formula	symmetry	case	theory	defect formation energy [eV]
Si7Ge4Sn3	Cm	neutral Sn antisite on the Si site (Sn_Si) (site 5 of 7), 42-atom cell, μ_i = μ_i(pure element)	r2SCAN	0.34